Calculated properties

Crystal, Symmetry, Functional, Remark, Excess enthalpy over a mechanical mixture of I4/mcm CoSn2 and I4/mcm CoPb2 [meV/atom]
CoSnPb, Ima2, SCAN+rVV10, doubtful: the cell and its end members may not have kept one structure, 26.11